1. vacant O site near the boundary between non-crystalline SiO2 and non-crystalline InGaZnO4 (model 2), a-InGaZnO4 side, 1.2 Å from interface 1, local coordination 1 In + 2 Zn: hybrid DFT (HSE06) (remark: one site in one model; a metastable level; the glass itself may hold the carrier; this method missed its lab check) +1/0 CTL referenced to the VBM of amorphous InGaZnO4 2.13 eV, CTL (+1/0) depth below the a-InGaZnO4 CBM 0.50 eV, +1/0 CTL referenced to the VBM of amorphous SiO2 3.59 eV, CTL (+1/0) depth below the a-SiO2 CBM 3.88 eV